CuNbO3 (C2/m) by Boltzmann equation in the hybrid HSE06 -> share of the lattice thermal conductivity that is tunnelling between modes in HSE06 at 300 K 17.62 %, ratio of the best direction's lattice thermal conductivity to the worst's at 300 K by the Boltzmann equation in HSE06 2.52, lattice thermal conductivity in its worst direction at 300 K by the Boltzmann equation in HSE06 1.70 W/(m K), mean width of the phonons, as a share of their frequency, in HSE06 at 300 K 4.0 %, mean lattice thermal conductivity at 300 K by the Boltzmann equation in HSE06 2.68 W/(m K)